| Compound | Case | Theory | Remark | Energy of the transition state less that on the clean surface, both relative to the gas [eV] |
|---|---|---|---|---|
| H2O2* → 2 OH* on O-precovered Ir(111) (9.7 O/nm²) | surface cell area 1.03 nm² | optB88-vdW//rev-vdW-DF2 | the same calculation in rev-vdW-DF2 missed its lab check on clean surfaces' barriers; a structure isn't fully relaxed; the layer rearranges into a higher form than its reference, and a lower one may exist; the search may have missed a lower arrangement of the layer | 0.39 |
| the reaction Rh(hfac)(CO)2* → Rh(CF3C(O)CC(CF3)O)(CO)2* + H* on Rh(211) precovered with 5.6 Al per nm² | 1.78 nm² cell, hfac: hexafluoroacetylacetonate | rev-vdW-DF2 | this method missed its lab check on clean surfaces' barriers; the barrier may be too low, as DFT didn't follow the whole path; it binds differently on the clean surface | -0.67 |
| dissociation of adsorbed CH3OH into adsorbed CH2OH and H on the Ru(0001) surface precovered with 1.9 MeCp ligands per nm² | surface cell area 1.59 nm² | r²SCAN+rVV10//rev-vdW-DF2 | the same calculation in rev-vdW-DF2 missed its lab check on clean surfaces' barriers; the clean surface's cell may differ in width | 0.18 |
| SiH3N(CH3)2* → SiH2N(CH3)2* + H* step on Ni-terminated δ-Ni2Si(100), indexed with b < a < c, at an Si precoverage of 13.4 nm⁻² | surface cell area 1.05 nm² | RPBE//rev-vdW-DF2 | the surface itself rearranges; it binds differently on the clean surface | 1.72 |
| reaction Ru(C6H6)(chd)* → Ru(chd)* + C6H6* on Al-terminated RuAl(100) precovered with 1.9 CH3CH(CH2)CH3 per nm² | 1.61 nm² cell, chd: 1,3-cyclohexadiene | optB88-vdW//rev-vdW-DF2 | the same calculation in rev-vdW-DF2 missed its lab check on clean surfaces' barriers; only an estimate, as no saddle converged; it binds differently on the clean surface; the clean surface's value is doubtful | -0.46 |
| reaction Ti(N(CH3)2)4* → Ti(CH3NCH2)(N(CH3)2)3* + H* on Si-terminated C54-TiSi2(111) precovered with 7.7 CH3 per nm² | surface cell area 1.82 nm² | r²SCAN+rVV10//rev-vdW-DF2 | the same calculation in rev-vdW-DF2 missed its lab check on clean surfaces' barriers; the surface itself rearranges; it binds differently on the clean surface | 1.95 |
| Si3H8* dissociation to SiH3SiHSiH3* + H* over Si-precovered, Si-terminated NiSi2(111) (15.6 adatoms/nm²) | surface cell area 1.15 nm² | r²SCAN+rVV10//rev-vdW-DF2 | the same calculation in rev-vdW-DF2 missed its lab check on clean surfaces' barriers; it binds differently on the clean surface | 0.25 |
| MoO2F2* → MoOF2* + O* on Mo(110) precovered with 3.6 C2H5/nm² | surface cell area 1.12 nm² | rev-vdW-DF2 | this method missed its lab check on clean surfaces' barriers; the layer rearranges into a higher form than its reference, and a lower one may exist; the clean surface was searched harder than the layer | 0.21 |
| the reaction Ni(iPr-amd)2* → Ni(iPr-amd)* + iPr-amd* on Ni/Si-terminated NiSi(111) precovered with 3.9 Cl per nm² | 1.54 nm² cell, iPr-amd: N,N'-diisopropylacetamidinate | rev-vdW-DF2 | this method missed its lab check on clean surfaces' barriers; the saddle has no imaginary mode on a rigid slab; the layer rearranges into a higher form than its reference, and a lower one may exist; the search may have missed a lower arrangement of the layer; the clean surface was searched harder than the layer; it binds differently on the clean surface; the clean surface's value is doubtful | 0.91 |
| reaction Si3H8* → SiH3SiH2* + SiH3* on Co/Si-terminated CoSi(100) precovered with 3.2 Me-amd per nm² | 1.56 nm² cell, Me-amd: N,N'-dimethylacetamidinate | optB88-vdW//rev-vdW-DF2 | the same calculation in rev-vdW-DF2 missed its lab check on clean surfaces' barriers; the layer has a lower arrangement that the search missed; the barrier may be far too high, as the path may not begin at the reactant's lowest pose; the barrier may be too low, as DFT didn't follow the whole path; the clean surface's cell may differ in width | 4.10 |
| Mo(CO)6* → Mo(CO)5* + CO* step on Si-terminated tetragonal-phase MoSi2(112) at a CH3 pre-coverage of 4.8 nm⁻² | surface cell area 1.65 nm² | rev-vdW-DF2 | this method missed its lab check on clean surfaces' barriers; the surface itself rearranges; the layer rearranges into a higher form than its reference, and a lower one may exist; it binds differently on the clean surface | 2.35 |
| reaction AlH3(N(CH3)3)* → AlH3* + N(CH3)3* on Al/Ir-terminated IrAl(110) precovered with 6.8 Cl per nm² | surface cell area 1.02 nm² | RPBE//rev-vdW-DF2 | - | 0.54 |
| dissociation of adsorbed AlCl3 into adsorbed AlCl2 and Cl on the F-covered, Al-terminated Al3Ta(110) surface (15.1 F nm⁻²) | surface cell area 1.4 nm² | RPBE//rev-vdW-DF2 | the surface itself rearranges; counts from the reactant's rearranged layer; the search may have missed a lower arrangement of the layer; may include a further rebuilding of the surface; it binds differently on the clean surface | 0.61 |
| reaction Pt(CH3)3(Cp)* → Pt(CH2)(CH3)2(Cp)* + H* on Si-terminated PtSi(011) (axes b < a < c) precovered with 5.7 Cl per nm² | surface cell area 1.58 nm² | r²SCAN+rVV10//rev-vdW-DF2 | the same calculation in rev-vdW-DF2 missed its lab check on clean surfaces' barriers; the surface itself rearranges; the layer rearranges into a higher form than its reference, and a lower one may exist; it binds differently on the clean surface | 2.32 |
| reaction Ni(dmap)2* → Ni(CH3N(CH3)CH2C(CH3)O)(dmap)* + H* on Al/Ni-terminated NiAl(110) precovered with 4.9 C2H5 per nm² | 1.64 nm² cell, dmap: 1-dimethylamino-2-propoxide | rev-vdW-DF2 | this method missed its lab check on clean surfaces' barriers; the barrier may be too high, as the path starts above the reactants' lowest state; it binds differently on the clean surface | 1.12 |
| dissociation of adsorbed SiH3Cl into adsorbed SiH2Cl and H on the O-covered, Si-terminated Mo3Si(110) surface (17.0 O nm⁻²) | surface cell area 1.35 nm² | rev-vdW-DF2 | this method missed its lab check on clean surfaces' barriers; the layer has a lower arrangement that the search missed; the surface itself rearranges; counts from the reactant's rearranged layer; the top may be too high, as its layer is in a higher form than the reactant's; the search may have missed a lower arrangement of the layer; may include a further rebuilding of the surface; only an estimate, as no saddle converged; it binds differently on the clean surface | 5.34 |
| reaction H2* → 2 H* on Ru/Si-terminated CsCl-type RuSi(110) precovered with 14.4 H per nm² | surface cell area 0.97 nm² | rev-vdW-DF2 | this method missed its lab check on clean surfaces' barriers; getting through the layer probably has a higher barrier; it binds differently on the clean surface | 0.24 |
| reaction Co(tmeda)Cl2* → Co(CH3N(CH3)CH2CHN(CH3)CH3)Cl2* + H* on Si-terminated CoSi2(111) precovered with 16.1 Si per nm² | 1.49 nm² cell, tmeda: tetramethylethylenediamine | RPBE//rev-vdW-DF2 | the clean surface was searched harder than the layer; only an estimate, as no saddle converged; a reactant or product has no intact minimum; the clean surface's value is doubtful; it binds differently on the clean surface | 0.13 |
| the reaction Ir(CH2CHCH)* → Ir* + CH2CHCH* on Si-terminated IrSi(011) (axes b < a < c) precovered with 15.3 Si per nm² | 1.57 nm² cell | r²SCAN+rVV10//rev-vdW-DF2 | the same calculation in rev-vdW-DF2 missed its lab check on clean surfaces' barriers; the surface itself rearranges; the layer is metastable; the barrier may be too low, as DFT didn't follow the whole path | -2.15 |
| reaction AlI3* → AlI2* + I* on Al-terminated γ-TiAl(110) precovered with 3.7 CH3CH(CH3)O per nm² | surface cell area 1.37 nm² | r²SCAN+rVV10//rev-vdW-DF2 | the same calculation in rev-vdW-DF2 missed its lab check on clean surfaces' barriers; the saddle has no imaginary mode on a rigid slab; the layer rearranges into a higher form than its reference, and a lower one may exist; the search may have missed a lower arrangement of the layer; the barrier may be too low, as DFT didn't follow the whole path; an earlier saddle may be higher; the slab's lower magnetic state isn't used; the clean surface's value is doubtful | 1.68 |